{"formula": "the third transition state in the aqueous cleavage of the Si-H bond of SiH(SiH3)2-H (a cluster model of silicon) by OH⁻", "case": "4 further explicit waters, etchant at 1 mol/L, associative path; at this point: H transfer", "xc": "B3LYP-D4/C-PCM", "internuclear distance of the scissile Si–H bond to the leaving group [Å]": 3.259, "absolute value of the imaginary frequency [cm^-1]": 746}
{"formula": "aqueous Si-H on the dimer of a nine-atom cage cut from Si(100) and capped with H", "case": "before any attack on the bond shown by the dash", "xc": "B3LYP-D4/C-PCM", "internuclear distance of the scissile Si–H bond to the leaving group [Å]": 1.489}
{"formula": "second transition state in the aqueous cleavage of the Si-H bond of Si(SiH3)3-H (a cluster model of silicon) by NH2O⁻", "case": "3 further explicit waters, etchant at 1 mol/L, associative path; at this point: Si-H breaks and H transfer", "xc": "B3LYP-D4/C-PCM", "internuclear distance of the scissile Si–H bond to the leaving group [Å]": 2.222, "absolute value of the imaginary frequency [cm^-1]": 448}
{"formula": "gaseous SiH2(CF3)⁻", "case": "singlet, anion of: dihydrido(trifluoromethyl)silicon", "xc": "ωB97X-D3(BJ)", "distance between the central Si atom and a coordinating H atom [Å]": 1.531, "Si-C internuclear distance [Å]": 1.983, "∠C–Si–H [deg]": 92, "θ(H–Si–H) [deg]": 95}
{"formula": "gaseous SiHEt3⁺", "case": "doublet, cation of: triethylsilane", "xc": "ωB97X-D3(BJ)", "distance between the central Si atom and a coordinating H atom [Å]": 1.480, "shortest center-to-ligand Si-C distance [Å]": 1.844, "largest Si–C separation between centre and ligand [Å]": 2.174, "minimum C-Si-C angle [deg]": 103, "max. bond angle C-Si-C [deg]": 119, "smallest C–Si–H bond angle [deg]": 97}
{"formula": "intermediate in the aqueous cleavage of the Si-H bond of Si(GeH3)(SiH3)(OH)-H (a cluster model of SiGe) by HF2⁻", "case": "3 further explicit waters, etchant at 1 mol/L, associative path; at this point: adduct", "xc": "B3LYP-D4/C-PCM", "internuclear distance of the scissile Si–H bond to the leaving group [Å]": 1.487, "new Si–F bond length [Å]": 1.792, "angle of the new bond relative to the bond to the leaving group [deg]": 90}
{"formula": "the transition state of the gas-phase protolysis SiH2Cl2 + HN(CH3)2 → SiHCl2N(CH3)2 + H2", "case": "singlet path", "xc": "ωB97X-D3(BJ)", "distance between the Si and H atoms of the bond being broken [Å]": 1.86, "Mayer bond order of the breaking Si–H bond": 0.48, "distance between the H and N atoms of the bond being broken [Å]": 1.27, "Mayer bond order of the breaking H–N bond": 0.40, "Si···N separation in the nascent bond [Å]": 1.83, "Si–N Mayer bond order (forming bond)": 0.80}
{"formula": "first transition state in the aqueous cleavage of the Si-H bond of SiH2(GeH3)-H (a cluster model of SiGe) by HF2⁻", "case": "3 further explicit waters, etchant at 1 mol/L, associative path; at this point: Si-F forms", "xc": "B3LYP-D4/C-PCM", "internuclear distance of the scissile Si–H bond to the leaving group [Å]": 1.482, "absolute value of the imaginary frequency [cm^-1]": 113, "interatomic distance r(Si-F) for the developing bond [Å]": 2.147, "angle between the incoming and leaving groups at the reaction center [deg]": 82}